First-principles data

According to HSE06 hybrid DFT, a neutral Si-on-Os antisite defect in FeSi-type OsSi (32-atom cell) has a computed widest gap near the Fermi level of 0.615 eV and a computed gap between filled and empty levels of 0.000 eV. Experiment gives undoped OsSi (cubic FeSi type, P213) a band gap of 0.34 eV (300 K). According to GGA-PBE, the (0 1 0) face of monoclinic B2InN4Y (Cm) (5.8 Å film) has an ionization energy of 4.35 eV. According to DFT-LDA, L10 PdPt (P4/mmm) has a volume of 14.4 Å³/atom. At the rev-vdW-DF2 level, a 2D sheet of orthorhombic ClITl2 (Amm2) (3 layers) (remark: doubtful) shows an ionization energy of 4.96 eV. According to GGA-PBEsol, the (100) surface of Ni2GeSi (Pmn21) (10.2 Å film) (remark: doubtful: it includes the strain energy of another functional's geometry) has a surface energy of 1.84 J/m2. At the rev-vdW-DF2 level, an As atom occupying a Te lattice site (next to 3 Mo) in hexagonal MoTe4W (P-6m2) (1 in 16) shows a substitution energy of 0.72 eV. At the GGA-PBE level, Mg substituting for Zn (site 3 of 3) in CoZn3O4 (Pm) (1 in 12) (remark: doubtful) shows a density of states within about 0.4 eV of the Fermi level of 0.122 states/eV per atom. At the GGA-PBEsol level, orthorhombic Ge2HfSi2Ti3 (Fmmm) shows a density of states within about 0.4 eV of the Fermi level of 0.614 states/eV per atom. At the PET-OMat-S (machine-learned potential) level, orthorhombic CN2Ti2V (Immm) shows a formation energy of -1.28 eV/atom. According to r2SCAN meta-GGA, the (10-10) surface of TiCrAlC (P-3m1) (10.3 Å film) (remark: doubtful) has a work function of 3.69 eV. According to r2SCAN meta-GGA, a neutral Zr vacancy (5-fold site) in orthorhombic N5Nb5TaZr2 (Pmm2) (26-atom cell) has a density of states within about 0.4 eV of the Fermi level of 0.519 states/eV per atom. According to HSE06 hybrid DFT, the (11-20) surface of ScAlN2 (P3m1) (5.0 Å film) has an ionization energy of 4.89 eV.